DFT results

MACE-MPA-0 (machine-learned potential) predicts that cubic antiperovskite Ba₃SnO has a heat of formation of -1.45 eV per atom. PET-MAD-S 1.6 (machine-learned potential) predicts that VMoP2 (P-3m1) has a Hill-averaged shear modulus GH of 156.8 GPa, an E_VRH of 373.1 GPa, a stiffness matrix element C11 of 331.9 GPa, a stiffness matrix element C12 of 87.44 GPa, a stiffness matrix element C13 of 147.1 GPa and a stiffness matrix element C33 of 405.6 GPa.